* C$_{3}$Hf$_{2}$Ta$_{2}$ in R3m, #160, (11$\bar{2}$0) face, 6.4 Å film: r2SCAN density of states within about 0.2 eV of the Fermi energy 0.527 states/eV per atom
* BrHIY in P$\bar{6}$m2, #187, Hf-for-Y substitution (site 2 of 2), 1 in 8: LDA (remark: doubtful: it includes the strain energy of another functional's geometry) ΔE$_{sub}$ 2.88 eV
* CGe$_{10}$Si$_{5}$ in Pm, #6, In-for-Ge substitution (site 3 of 10), 1 in 20: HSE06 ΔE$_{sub}$ 0.91 eV
* Br$_{6}$Li$_{2}$U in C2/m, #12: r2SCAN maximum local spin moment 2.056 Bohr magnetons
* CHf$_{2}$N$_{2}$V in P3m1, #156, (11$\bar{2}$0) face, 9.4 Å film: PBEsol electron work function 3.34 eV
* CuHfRhZn in F$\bar{4}$3m, #216, (110) face, 4.4 Å film: r²SCAN+SOC (remark: doubtful: it includes the strain energy of another functional's geometry) surface energy per unit area 1.67 J m-2
* pyrite-type palladium dinitride, Pt-for-Pd substitution, 1 in 16: r2SCAN unit-cell parameter a 4.991 angstrom, mean dopant-site bond length (CN = 6) 2.163 angstrom, relative change in volume per atom -1.549 %
* MoTaW$_{4}$ in P2$_{1}$/m, #11, Zr-for-Ta substitution, 1 in 4: PBEsol ΔE$_{sub}$ 0.50 eV
* Ge$_{2}$Pd$_{3}$Pt$_{3}$Si in P3, #143, neutral Ge vacancy (3-fold site), 27-atom cell: HSE06 density of states within about 0.4 eV of the Fermi energy 0.268 states/eV per atom
* GaMg$_{2}$Ru in P6$_{3}$/mmc, #194, (10$\bar{1}$0) face, 14.9 Å film: r²SCAN+SOC calculated bandgap 0.00 eV
* A15 PtV$_{3}$, Ru-for-vanadium substitution, 1 in 24: r2SCAN unit-cell parameter a 4.785 angstrom, mean dopant-site bond length (CN = 14) 2.786 angstrom, relative change in volume per atom 0.063 %
* CaF$_{8}$Sr$_{3}$ in I4/mmm, #139, neutral F self-interstitial, 48-atom cell: sX-LDA calculated maximum gap around the Fermi energy 6.125 eV, calculated ε(lowest unoccupied) − ε(highest occupied) 2.971 eV, net spin magnetic moment per cell 1 Bohr magnetons, maximum local spin moment 0.840 Bohr magnetons